Simulation summary

## a-WO$_{3}$ with 4.1 OH/nm² (W native oxide model), reaction [C2H3O2]* + Hf(NMe2)4 → NMe2* + [C2H3O2]Hf(NMe2)3 (Hf(NMe2)4 = tetrakis(dimethylamido)hafnium) at a full inhibitor layer of acetic acid (bound by AcOH + OH* → C2H3O2* + H2O; 3.4 per nm²), surface cell area 1.46 nm²
optB88-vdW//r2SCAN+rVV10 results
remark: not checked against measurements; may be too low, as electrons probably enter the slab's coarsely sampled conduction band; one patch of a glass that a learned potential made
reaction energy before product desorption, relative to the separated reactants: -2.21 eV
net reaction energy with reactants and products at infinite separation: -0.89 eV

## cyclo[CH$_{2}$CH$_{2}$CH$_{2}$CH$_{2}$CH$_{2}$]* → cyclo[CH$_{2}$CH$_{2}$CH$_{2}$CH$_{2}$CH]* + H* on Ir(111)
optB88-vdW//rev-vdW-DF2 results
remark: not checked against measurements
reaction energy for separately adsorbed reactants and products: -0.07 eV